Calculated properties

formula; method; remark; log10 of the forward rate constant in s⁻¹ (200 °C); log10 of the forward rate constant in s⁻¹ (300 °C); log10 of the forward rate constant in s⁻¹ (400 °C); log10 of the backward rate constant in s⁻¹ (300 °C, per site at unit coverages); log10 of the reaction probability per collision from the gas (300 °C)
SiCl2* ⟶ SiCl* + Cl* at the Si-terminated (011) facet of PtSi (lattice constants b < a < c); harmonic transition-state theory on rev-vdW-DF2; this method missed its lab check on barriers; 9.0; 9.7; 10.1; 5.4; 0.0